Computed values

r2SCANh gives Lu15BiO16Se8 in Cm a computed electronic band gap Eg with SOC included of 2.65 eV, a mass density of 9.42 g/cc and an energy relative to competing phases of 39 meV atom⁻¹.
DFT-r2SCAN predicts that the (001) surface of tetragonal Al9Cu2Sr in No. 141 has a specific surface energy of 0.78 J/m^2.
DFT-HSE06 predicts that Mg2CdTe3 in Cc has a computed bandgap energy of 2.65 eV.
DFT-r2SCAN gives chalcopyrite CuBSe2 a B0 of 98 GPa.
r2SCAN+rVV10 gives 2H-tantalum(IV) sulfide a degree of elongation of the equilibrium particle shape of 1, an ECS flatness of 4.76, a percentage of total facet area from the dominant form in the equilibrium morphology of 68 %, an area-weighted mean surface energy from the Wulff construction of 0.43 J/m^2, a formation energy ΔEf for a 5 nm crystallite of -1.111 eV/atom and a sphericity of the Wulff shape of 0.64.
r2SCANh predicts that Ca3Mo2O7 in Cmc21 has a computed bandgap energy of 1.33 eV.
DFT-r2SCAN gives the (010) surface of orthorhombic Sc4As3Se in No. 65 (remark: on the Sc2AsSe side of (010), next to As and Sc) a r2SCAN energy of H2 fragments coadsorbed on neighboring sites of 1.46 eV.
DFT-r2SCAN gives the (110) surface of BaPdSi3 in I4mm a specific surface energy of 0.70 J/m^2.